Simulation summary

Crystal & Case & Functional & Remark & H/D KIE for the reverse step at 125 °C & H/D KIE for the reverse step at 400 °C \\
\hline
a-HfO2/a-In3GaZn2O8 interface with a nearby oxygen vacancy & 0.1 Å into the amorphous HfO2 from interface 1, total charge +2, reaction: H in the O vacancy + H on a nearby anion → the vacancy + H2 & r2SCAN + harmonic transition-state theory & one path at one site in one model; the products have a lower arrangement; only H's modes are counted, with one too many at the saddle; no tunnelling; not checked against measurements & 1.5 & 1.4 \\
oxygen atom at a regular site near the amorphous Al2O3/amorphous InGaZn4O7 interface & 1.3 Å into the amorphous Al2O3 from interface 2, total charge +1, reaction: O-H → H on another O, sought towards the channel's middle & r2SCAN + harmonic transition-state theory & one path at one site in one model; the products have a lower arrangement; only H's modes are counted; no tunnelling; not checked against measurements & 3.6 & 2.3 \\